Computed values

Formula  Symmetry  Theory  Remark  Energy of mixing ΔE_mix (reference states: Bi2Sb2Se3Te3 and Bi2Sb2Se3S3, both in space group Cm) [meV per atom]
Bi2S2Sb2Se3Te  Cm, #8  PBE+D3(BJ)  -  34.27
Bi2Sb2Se3Te2S  Cm  PBEsol+D3  doubtful: it includes the strain energy of another functional's geometry  22.89